Computed values

Compound, Space group, Functional, Remark, ΔH_f [eV per atom]
Li4CuNBrCl, Imm2, r2SCAN+D3(BJ), -, -1.17
Ta4NbBi, Amm2, HSE06, -, 0.05
Sr4YSc7O16, Pm, r2SCAN, -, -3.65
Mg2PbSiP4, I-4, MACE-MPA-0 (machine-learned potential), -, -0.26
Y3PS2, P-3m1, HSE06, doubtful: it includes the strain energy of another functional's geometry, -2.14
MgCd2HgS4, I-42m, r2SCAN+D4, doubtful: it includes the strain energy of another functional's geometry, -0.90
TiMo2Si2C5, P3m1, PET-MAD-S 1.6 (machine-learned potential), -, 0.01
Cu2In2S3Te, C2, r2SCAN, -, -0.56
NaAuTe, P63mc, PBEsol+D3(BJ), doubtful: it relaxed to a cell whose proportions differ from the given one's by over 8%, -0.45
LiBa2CuSb2, P-6m2, PBEsol, -, -0.82
LiYTe2, P-3m1, MACE-MPA-0 (machine-learned potential), -, -1.33
Sc4Hf2AlInC2, I4/mmm, rSCAN, doubtful: it includes the strain energy of another functional's geometry, -0.74
Ti4Co7Ni, P2/m, HSE06, -, 0.22
SrY3Si4, Cm, PBEsol, -, -0.76
BaCa2Sb2, P-3m1, SCAN, doubtful: it includes the strain energy of another functional's geometry, -1.19
Cu2ZnPbS4, I-42m, LDA, doubtful: it includes the strain energy of another functional's geometry, -0.45
LaLuScCd3, I4/mmm, PBEsol, -, -0.30
Hf3CN2, P-62m, TM, -, -1.09
Li2MgCdP2, P-4m2, PBEsol, -, -0.61
Si3Sb4, P6_3/m, PET-OMat-S (machine-learned potential), -, 0.39
InAl4As3Sb2, Imm2, LDA, doubtful: it includes the strain energy of another functional's geometry, -0.26
Ta2NbAsN2, Amm2, r2SCAN, -, -0.89
ordered W0.2Mo0.8C, P-6m2, MACE-MPA-0 (machine-learned potential), -, -0.10
RuIr2Ag, P3m1, MACE-MPA-0 (machine-learned potential), -, 0.23
Nb3Te2, I4/mmm, rVV10, -, -0.29
Ga2Al3As4Sb, R3m, PET-OMat-S (machine-learned potential), -, -0.33
Zr2ZnIn, Pmmm, HSE06, -, -0.32
TiNb2Mo2N5, P3m1, HSE06, doubtful: it includes the strain energy of another functional's geometry, -0.95
CaAgSiGe2, I4mm, PET-OMat-S (machine-learned potential), -, -0.21
Y3Ag2In, P4/mmm, r2SCAN+SOC, -, -0.45
MgCdS2, I-42d, MS2, doubtful: it includes the strain energy of another functional's geometry, -1.09
Ca2Pt3Au, R-3m, PET-OMat-S (machine-learned potential), -, -0.87